{"formula": "bare W(100)", "case": "one impact of a neutral 25 eV He atom, incident along the normal, on a line that passes 0.35 Å from W 1.5 Å below the top and 1.87 Å from W 3.1 Å below the top, slab at 0 K", "xc": "r2SCAN molecular dynamics", "remark": "one trajectory, not a mean", "maximum penetration depth of He below the topmost surface atom (negative if above it) [Å]": 0.59, "r_min(projectile–W) over the trajectory [Å]": 1.03, "maximum W recoil energy in the slab [eV]": 1.51}